{"compound": "β-Ga2O3", "space_group": "C2/m", "system": "Be on Ga's site next to Mg on Ga's site, charge -1, spin 1/2, on the Ga site with 4 O at a mean 1.84 Å and the Ga site with 6 O at a mean 2.00 Å, about C1 symmetry, nucleus: Ga with 4 O at 1.83 to 1.86 Å, 3.36 Å from the atom with the most spin", "method": "HSE06", "remark": "the isotropic part lacks core polarization", "⁶⁹Ga isotropic hyperfine coupling [MHz]": -10.0, "dipolar hyperfine coupling T(⁶⁹Ga) (A∥ = A_iso + 2T) [MHz]": 0.47}
{"compound": "β-Si3N4(0001) with NH2 and NH coverages of 6.0 and 6.0 nm⁻²", "system": "etch step (*N)2(*NH)SiCl + HCl(g) + H2O(g) → (*N)(*NH)SiCl2 + *NH + H2O(g) (HCl breaking the Si-N back bond (to *N), with H2O as the proton's relay), 1.50 nm² surface cell", "method": "HSE06-D3(BJ)//r2SCAN+rVV10", "remark": "r2SCAN+rVV10 missed its lab check on barriers; a higher saddle may lie on the way", "E(TS) − E(separated reactants) [eV]": 1.46, "reverse barrier height (from an intermediate state) [eV]": 0.28}
{"compound": "Ru", "space_group": "#194", "system": "random substitution of ruthenium by magnesium, 6.2 for every 100 atomic sites of the perfect crystal", "method": "LDA on PBEsol geometries", "Fermi-level DOS per atom [states/(eV atom)]": 0.83}
{"compound": "O vacancy with added NH near the interface of nitrided SiO2 on the polar faces of 4H-SiC", "system": "0.9 Å into the amorphous SiO2 from interface 1, the Si face, (0001), of 4H-SiC against nitrided SiO2", "method": "r2SCAN", "remark": "one site in one model; a metastable level in HSE06; the passivant doesn't stay bonded at the defect; includes a wider rearrangement of the stack; its rebonding leaves an atom further out short of a bond; the same calculation in HSE06 missed its lab check", "(+2/+1) charge transition level above the VBM of 4H-SiC [eV]": 0.57, "(+1/0) charge transition level above the VBM of 4H-SiC [eV]": 0.37}
{"compound": "rutile GeO2", "system": "substitutional Al on the Ge site neighboring substitutional Si on the Ge site (Al_Ge–Si_Ge), charge 0, spin 1/2, about Cs symmetry, nucleus: Ge with 6 O at 1.83 to 2.02 Å, 2.02 Å from the atom with the most spin", "method": "PBEsol on HSE06 geometries", "remark": "the isotropic part lacks core polarization", "isotropic ⁷³Ge hyperfine constant [MHz]": 6.34, "anisotropic ⁷³Ge hyperfine coupling constant b (A∥ = a + 2b) [MHz]": 0.16}
{"compound": "oxygen vacancy near the interface between a HfO2/SiO2 stack and Si0.75Ge0.25(001) strained to the silicon lattice", "system": "in amorphous SiO2, 2.8 Å from interface 1, where SiO2 meets the top (001) surface of Si0.75Ge0.25", "method": "HSE06", "remark": "one site in one model; shallow levels aren't counted", "charge state stable throughout the band gap of Si0.75Ge0.25 [e]": 0.00}
{"compound": "a-Ga-Zn-O (cation ratio Ga:Zn = 1:2)", "system": "O atom (bonded to 3 Ga; 2.88 Å from the defect) at an O vacancy (charge 0; the missing O was bonded to 1 Ga and 3 Zn; nearest metals Ga at 1.4 Å, Zn at 2.0 Å, Zn at 2.4 Å, Zn at 2.5 Å and Ga at 3.4 Å)", "method": "r2SCAN", "remark": "not checked against measurements; a learned potential made the glass; includes a lasting rearrangement of the glass; with the core hole its sign may differ", "initial-state contribution to the O 1s binding energy shift from the average over O atoms in the defect-free film [eV]": 0.30, "O 1s binding energy shift in the initial-state approximation, relative to the same atom without the defect [eV]": -0.56}
{"compound": "amorphous 2:3:1 indium-gallium-zinc oxide", "system": "O atom (bonded to 1 In, 1 Ga and 1 Zn; 3.57 Å from the defect) at an O vacancy holding one H (charge +1; as H on metal; the missing O was bonded to 1 In, 2 Ga and 1 Zn; nearest metals Ga at 1.8 Å, Zn at 2.2 Å, In at 2.4 Å, Ga at 3.1 Å and Zn at 3.5 Å)", "method": "LAK on r2SCAN geometries", "remark": "such values missed their lab check; a learned potential made the glass; includes a lasting rearrangement of the glass", "¹⁷O NMR quadrupolar coupling parameter C_Q [MHz]": 3.73}
{"compound": "clean amorphous HfO2 surface", "system": "ligand transfer O* + SOCl2 → O-SOCl* + Cl*, which hands Cl to a top Hf atom (originally bonded to 5 O), 1.19 nm² surface cell", "method": "rev-vdW-DF2//r2SCAN+rVV10", "remark": "not checked against measurements; one patch of a glass that a learned potential made; other bonds change too", "reaction energy relative to the separated reactants [eV]": -3.18}
{"compound": "aqueous [Sr(C2H7O7P2)(H2O)7]⁺", "system": "capped square antiprismatic, singlet, ligand bound by 2 phosphoryl O, protonated at alcohol O and phosphoryl O ×3; ligand, in any protonation state: 1-hydroxyethane-1,1-diphosphonate", "method": "B3LYP-D4/C-PCM with no outer waters", "highest harmonic vibrational frequency [1/cm]": 3852}
{"compound": "a-In-Zn-O (cation ratio In:Zn = 1:2)", "system": "O atom (bonded to 2 In and 2 Zn; 2.92 Å from the defect) at an O vacancy holding one H (charge +1; as H on metal; the missing O was bonded to 2 In and 2 Zn; nearest metals Zn at 2.0 Å, In at 2.1 Å, Zn at 2.1 Å, In at 2.5 Å and Zn at 2.9 Å)", "method": "r2SCAN", "remark": "such values missed their lab check; a learned potential made the glass", "¹⁷O NMR quadrupolar coupling parameter C_Q [MHz]": 3.03, "asymmetry parameter of the nuclear quadrupole interaction": 0.64}
{"compound": "amorphous In-Ga oxide (In:Ga = 1:5)", "system": "In atom (bonded to 4 O and 1 H; to 5 O without the defect; 1.80 Å from the defect) at interstitial H (charge -1; as H on metal; nearest metals Ga at 1.7 Å, In at 1.8 Å, Ga at 2.3 Å, In at 2.8 Å and Ga at 3.6 Å)", "method": "r2SCAN", "remark": "not checked against measurements; a learned potential made the glass; usually not the lowest form at this charge; without the cell's charged background, about 0.2 eV higher per unit of positive charge; with the core hole its sign may differ", "initial-state contribution to the In 1s binding energy shift from the average over In atoms in the defect-free film [eV]": -0.01, "In 1s binding energy shift in the initial-state approximation, relative to the same atom without the defect [eV]": 0.08}